## Mg_3 cluster on α-cristobalite SiO2(101) (2.4 OSiMe3/nm², 2.4 OH/nm²), no reaction with the surface
rev-vdW-DF2 results
remark: the same calculation in r2SCAN+rVV10 missed its lab check; may include a change of the surface itself; an atom lies within the surface; the flat form isn't level
energy of the heaped or upright form less the flat-lying form: -0.19 eV

## 6-atom In cluster on the bare, p(2×2)-reconstructed Ge(100) surface with buckled dimers, no reaction with the surface
HSE06+D3(BJ)//r²SCAN+rVV10 results
remark: the same calculation in r2SCAN+rVV10 missed its lab check; the flat form isn't level
energy of the heaped or upright form less the flat-lying form: 0.74 eV

## supported 4-atom Bi cluster on hydroxylated m-HfO2(-111) bearing 2.3 terminal and 2.3 bridging OH groups per square nanometre, no reaction with the surface
r²SCAN+rVV10 results
remark: this method missed its lab check; the flat form isn't level
energy of the heaped or upright form less the flat-lying form: -1.00 eV

## a 5-atom Ti cluster on Pt(111), unreacted with the surface
RPBE results
remark: the same calculation in r2SCAN+rVV10 missed its lab check; a larger cell may hold a lower, longer shape
energy of the heaped or upright form less the flat-lying form: 1.57 eV

## a 5-atom Zn cluster on monolayer h-BN, unreacted with the surface
r²SCAN+rVV10 results
remark: this method missed its lab check; a larger cell may hold a lower, longer shape
energy of the heaped or upright form less the flat-lying form: -0.46 eV

## 2-atom rhenium cluster supported on β-Si3N4(10-10) bearing 4.5 NH2 and 4.5 NH per square nanometre, no reaction with the surface
rev-vdW-DF2 results
remark: the same calculation in r2SCAN+rVV10 missed its lab check; may include a change of the surface itself; the flat form isn't level
energy of the heaped or upright form less the flat-lying form: -0.03 eV

## 3-atom Sb cluster on H-covered Si(100)-(2×1), each dimer atom bearing one H, no reaction with the surface
PBEsol results
remark: the same calculation in r2SCAN+rVV10 missed its lab check; rests on an intact structure that is metastable against reacting with the surface; the flat form isn't level
energy of the heaped or upright form less the flat-lying form: -0.11 eV

## 4-atom Sn nucleus on a substrate-free MoS2 monolayer with one S vacancy for every 16 top S sites, no reaction with the surface
rev-vdW-DF2 results
remark: the same calculation in r2SCAN+rVV10 missed its lab check; the program warned about an electronic state; the flat form isn't level
energy of the heaped or upright form less the flat-lying form: 0.25 eV

## adsorbed Re_5 cluster on the clean (001) surface of C54-type TiSi2, no reaction with the surface
r²SCAN+rVV10 results
remark: this method missed its lab check; rests on an intact structure that is metastable against reacting with the surface; the thin slab distorts; the surface is metastable, as it has a lower form
energy of the heaped or upright form less the flat-lying form: -0.89 eV

## Au3 adsorbed on single-layer 1T-PtSe2, no reaction with the surface
rev-vdW-DF2 results
remark: the same calculation in r2SCAN+rVV10 missed its lab check
energy of the heaped or upright form less the flat-lying form: -0.53 eV

## a 4-atom Pd cluster on monolayer MoSe2, unreacted with the surface
rev-vdW-DF2 results
remark: the same calculation in r2SCAN+rVV10 missed its lab check
energy of the heaped or upright form less the flat-lying form: -0.15 eV

## In_6 cluster on the clean TaC(100) surface, no reaction with the surface
r²SCAN+rVV10 results
remark: this method missed its lab check; a larger cell may hold a lower, longer shape
energy of the heaped or upright form less the flat-lying form: 0.36 eV